DFT results

Task: estimate the PBE result for Nd2Mn3Sn2Ge3 (Ibam).
Answer: formation energy -0.33 eV/atom